First-principles data

## CaCu2GeSi in I4mm
HSE results
theoretical band gap: 0.00 eV